{"compound": "LiVPtHg", "space_group": "#216", "system": "lattice fixed to that of LiVPtZn", "method": "PBEsol+DMFT", "maximum PM-phase persistent d-shell moment [Bohr magnetons]": 0.172, "max. instantaneous d moment [Bohr magnetons]": 2.093}
{"compound": "V₂MoO₆", "space_group": "#162", "method": "PBEsol+DMFT", "maximum PM-phase persistent d-shell moment [Bohr magnetons]": 1.429, "max. instantaneous d moment [Bohr magnetons]": 1.980, "quasiparticle mass enhancement 1/Z": 3.458}
{"compound": "HfV₃CN₂", "space_group": "#44", "method": "PBEsol+DMFT", "maximum PM-phase persistent d-shell moment [Bohr magnetons]": 0.351, "max. instantaneous d moment [Bohr magnetons]": 1.883, "quasiparticle mass enhancement 1/Z": 1.441}
{"compound": "Nb₂MnPt₉", "space_group": "#123", "method": "PBEsol+DMFT", "maximum PM-phase persistent d-shell moment [Bohr magnetons]": 4.120, "max. instantaneous d moment [Bohr magnetons]": 4.199}